First-principles data

At the DD-RSH-CAM level, a substitutional Mo impurity at the Al site (MoAl) in AlGaSb2 [P-4m2] (ordered phase of the alloy) (remark: spin-orbit coupling matters here, and is left out; less sure for a partly filled d or f shell) shows a donor level (0/+) above E_v of 0.46 eV, a donor level (0/+) below E_c of 0.71 eV, an acceptor level (−/0) above E_v of 0.89 eV and an acceptor level (−/0) below E_c of 0.27 eV. At the hybrid DFT (HSE06) level, a substitutional Cd impurity at the Ga site (CdGa) in GaP (remark: may be too deep; not checked against measurements) shows an acceptor level (−/0) above E_v of 0.24 eV and an acceptor level (−/0) below E_c of 2.02 eV. In experiments on GaP (F-43m), the defect level above the valence band is 102 meV (for Cd, acceptor, Ga site, low concentration) and the defect level above the valence band is 102.2 meV (for Cd, acceptor). At the DD-r2SCAN level, Cl on O's site next to Sc on Zr's site in monoclinic ZrO2 [P21/c] (in its lowest form at each charge) (remark: not checked against measurements) shows an acceptor level (−/0) above E_v of 5.47 eV, a pressure coefficient of the energy separation from the VBM up to the (0/-1) level of 21 meV/GPa and a pressure coefficient of the energy separation from the (0/-1) level up to the CBM of -19 meV/GPa. According to HISS, Ge on Si's site next to interstitial Fe in diamond cubic Si [Fd-3m] (net spin 3 μB at charge +1 and 2 μB at charge 0) (remark: the pair isn't bound at some charges; this method missed its lab check) has a donor level (0/+) above E_v of 1.19 eV and a donor level (0/+) below E_c of 0.24 eV. According to hybrid DFT (HSE06), a complex of a substitutional Ca impurity at the Hf site and interstitial F (Ca_{Hf}–F_{i}) in m-HfO2 (spin magnetic moments of 1 and 0 μB in charge states -2 and -3, respectively, metastable in charge state -2) (remark: one charge is never the lowest (negative U)) has a triple acceptor level (3−/2−) above E_v of 1.84 eV and a triple acceptor level (3−/2−) below E_c of 3.88 eV. At the hybrid DFT (HSE06) level, a substitutional P impurity at the O site (PO) in OZn (remark: an unsure finite-size correction; the host's gap may be too narrow; not checked against measurements) shows a transition level (3+/5+) above E_v of 1.32 eV and a transition level (3+/5+) below E_c of 1.23 eV. According to DD-RSH-CAM, a substitutional Pt impurity at the Ga site (PtGa) in Al3GaP4 [P-43m] (ordered phase of the alloy) (remark: spin-orbit coupling matters here, and is left out; less sure for a partly filled d or f shell) has a donor level (0/+) above E_v of 0.67 eV, a donor level (0/+) below E_c of 1.79 eV, an acceptor level (−/0) above E_v of 1.38 eV, an acceptor level (−/0) below E_c of 1.08 eV, a double acceptor level (2−/−) above E_v of 1.96 eV and a double acceptor level (2−/−) below E_c of 0.50 eV. At the DFT (r2SCAN) level, a substitutional W impurity at the Al site (WAl) in AlN (spin state with total moment 2 μB for defect charge +1 and 3 μB for defect charge 0) (remark: the spin is unsure; this method missed its lab check) shows a donor level (0/+) above E_v of 3.52 eV and a donor level (0/+) below E_c of 1.39 eV. According to r2SCAN+rVV10 with HSE06 band edges + a hydrogenic model with r2SCAN's band mass, interstitial Na in MgZnSe2 [P-4m2] (an ordered alloy) (remark: a lower state may be missing; the host's gap may be too narrow) has a donor level (0/+) above E_v of 2.90 eV and a donor level (0/+) below E_c of 0.04 eV. At the DFT (r2SCAN) level, a substitutional As impurity at the In site (AsIn) in InP (spin state with total moment 0 μB for defect charge +2 and 1 μB for defect charge +1) (remark: this method missed its lab check) shows a double donor level (+/2+) above E_v of 0.32 eV and a double donor level (+/2+) below E_c of 0.71 eV. According to hybrid DFT (HSE06), interstitial Co in rhombohedral BaTiO3 [R3m] (remark: a lower state may be missing; less sure for a partly filled d or f shell; an unsure finite-size correction; the carriers may be the host's own; a charge may not be stable; the host's gap is unsure; this method missed its lab check) has a transition level (3+/5+) above E_v of 0.39 eV and a transition level (3+/5+) below E_c of 3.77 eV. According to rev-vdW-DF2, vanadium on Mo's site beside O on Te's site in free-standing monolayer 2H-MoTe2 (remark: such values missed their lab check) has a donor level (0/+) above E_v of -0.23 eV, a donor level (0/+) below E_c of 1.33 eV, a (+1/0) charge transition level relative to the vacuum level of -5.31 eV, an acceptor level (−/0) above E_v of 0.43 eV, an acceptor level (−/0) below E_c of 0.67 eV and a (0/-1) charge transition level relative to the vacuum level of -4.65 eV. At the DFT (r2SCAN) level, interstitial Ni in amorphous HfAl2O5 (averaged over the lowest-energy site in each cell) (remark: not checked against measurements; a learned potential made the glass) shows a triple donor level (2+/3+) above E_v of 0.37 eV, a double donor level (+/2+) above E_v of 2.55 eV, a donor level (0/+) above E_v of 3.15 eV and an acceptor level (−/0) above E_v of 3.81 eV. At the DFT (r2SCAN) level, a complex of a substitutional Ge impurity at the Ga site and a substitutional Li impurity at the Ga site (GeGa–LiGa) in GaN (minimum-energy configuration at every charge state) (remark: not checked against measurements) shows an acceptor level (−/0) above E_v of 0.37 eV, a pressure coefficient of the energy separation from the VBM up to the (0/-1) level of -6 meV/GPa and a pressure coefficient of the energy separation from the (0/-1) level up to the CBM of 42 meV/GPa. According to DD-RSH-CAM, interstitial Ru in Al2SbAs [P-4m2] (an ordered alloy) (remark: a lower state may be missing; spin-orbit coupling matters here, and is left out; less sure for a partly filled d or f shell; a charge may not be stable; this method missed its lab check) has a double donor level (+/2+) above E_v of 0.06 eV and a double donor level (+/2+) below E_c of 1.36 eV. According to hybrid DFT (HSE06), a complex of a substitutional N impurity at the O site and a substitutional Si impurity at the Al site (NO–SiAl) in α-Al2O3 [R-3c] (minimum-energy configuration at every charge state) (remark: not checked against measurements) has a transition level (2−/0) above E_v of 7.32 eV, a pressure coefficient of the energy separation from the VBM up to the (0/-2) level of 42 meV/GPa and a pressure coefficient of the energy separation from the (0/-2) level up to the CBM of 10 meV/GPa. At the hybrid DFT (HSE06) level, a complex of an As monovacancy and interstitial H (V_{As}–H_{i}) in AsGa (spin state with total moment 1 μB for defect charge +1 and 0 μB for defect charge 0) (remark: one charge is never the lowest (negative U)) shows a donor level (0/+) above E_v of 0.30 eV and a donor level (0/+) below E_c of 1.05 eV. According to DD-PBE0 on r2SCAN geometries, interstitial Co in amorphous La2O3 (averaged over the lowest-energy site in each cell) (remark: not checked against measurements; a learned potential made the glass; charge or spin leaves the guest in some cells) has a triple donor level (2+/3+) above E_v of 1.37 eV. At the r2SCAN with HSE06 band edges level, a substitutional Sn impurity at the Al site (SnAl) in Al2MgO4 spinel [Fd-3m] (remark: the host's gap may be too narrow; this method missed its lab check) shows a transition level (−/+) above E_v of 5.57 eV and a transition level (−/+) below E_c of 1.61 eV. At the HISS level, a substitutional N impurity at the O site (NO) in anatase (O2Ti) (spin magnetic moments of 1 and 0 μB in charge states +6 and +5, respectively, metastable in charge state +6) (remark: it has rearranged away from the named sites; one charge is never the lowest (negative U); an unsure charge correction; the host itself traps this carrier about as well; this method missed its lab check) shows a transition level (5+/6+) above E_v of 0.99 eV and a transition level (5+/6+) below E_c of 3.48 eV. According to r2SCAN+rVV10 on r2SCAN geometries, interstitial Ti in amorphous Si4O5N2 (averaged over the lowest-energy site in each cell) (remark: not checked against measurements; a learned potential made the glass; charge or spin leaves the guest in some cells) has a triple donor level (2+/3+) above E_v of 0.17 eV and a double donor level (+/2+) above E_v of 1.45 eV. At the hybrid DFT (HSE06) level, a substitutional Ge impurity at the La site (GeLa) in rhombohedral perovskite AlLaO3 (remark: r2SCAN misplaces the host's 4f levels; the host's gap may be too narrow; this method missed its lab check) shows a transition level (−/+) above E_v of 2.17 eV and a transition level (−/+) below E_c of 3.31 eV. At the DFT (r2SCAN) level, a substitutional Bi impurity at the Hf site (BiHf) in hafnon (HfO4Si) (spin state with total moment 0 μB for defect charge +1 and 1 μB for defect charge 0) (remark: this method missed its lab check) shows a donor level (0/+) above E_v of 1.12 eV and a donor level (0/+) below E_c of 4.88 eV. At the G₀W₀@r2SCAN + r2SCAN relaxation energies level, interstitial Mo (Mo_{i}) in cubic O3Sc2 [Ia-3] (remark: a lower state may be missing; less sure for a partly filled d or f shell; an unsure finite-size correction; the host's gap may be too narrow; not converged with the cell's size; not checked against measurements) shows a transition level (5+/6+) above E_v of 0.96 eV.